DFT results

According to LDA (VWN), La1 O2 Sc1 Te1 (I4mm, #107) has a conduction-band effective mass of 1.38 m₀. According to MS0, Ag3 Br4 Cu1 (P$\bar{4}$3m, #215) has a conduction-band effective mass of 0.21 m₀. According to GGA-PBEsol, CsHSe (Ama2) has a conduction-band effective mass of 0.33 m₀. According to rVV10, As2 Ge1 Se2 Sn1 (Pnna, #52) (remark: doubtful) has a conduction-band effective mass of 0.35 m₀. According to vdW-DF3-opt2, PbSi4O9 (C2) (remark: doubtful) has a conduction-band effective mass of 1.40 m₀. According to r²SCAN+D3(BJ)-ATM, La1 Lu1 Nb2 O8 (Cm, #8) (remark: doubtful) has a conduction-band effective mass of 1.45 m₀. According to GGA-PBEsol, BaSiF6 (R-3) has a conduction-band effective mass of 0.52 m₀. At the rMGGAC level, Cd1 Hg1 Mg1 Te3 (Imm2, #44) shows a conduction-band effective mass of 0.17 m₀. According to WC, H6 K2 Pd1 (Fm$\bar{3}$m, #225) has a conduction-band effective mass of 0.59 m₀. At the r²SCAN level, Cd2 Mg1 Te6 Zn3 (Cm, #8) shows a conduction-band effective mass of 0.12 m₀. At the r²SCAN level, BeZn4SeTe4 (R3m) shows a conduction-band effective mass of 0.17 m₀. According to PBEsol+D3(BJ)+U, As2 Be3 P1 Rb1 Zn1 (Pmm2, #25) has a conduction-band effective mass of 0.23 m₀.